First-principles data

Q: What does revPBE0 give for Ba2TeO (space group P4/mmm) (remark: doubtful: it includes the strain energy of another functional's geometry)?
A: The BaO–BaTe mixing energy (Fm-3m endmembers as reference) is 536.5 meV per atom.